crystal	system	theory	remark	mean phonon relaxation rate due to defect scattering at 2 THz [ns⁻¹]	mean phonon relaxation rate due to defect scattering at 3 THz [ns⁻¹]	mean phonon relaxation rate due to defect scattering at 4 THz [ns⁻¹]	mean phonon relaxation rate due to defect scattering at 6 THz [ns⁻¹]	mean phonon relaxation rate due to defect scattering at 8 THz [ns⁻¹]	mean phonon relaxation rate due to defect scattering at 12 THz [ns⁻¹]
4H-SiC	Rh_C, polytype 4H, cubic (k) C site, charge state +1, N_def = 1E20 cm^-3, carrier scattering of phonons omitted	r2SCAN + T-matrix and Boltzmann transport	this method missed its lab check on dopants that give free carriers; the defect's scattering is probably a little low	15	22	320	68	120	160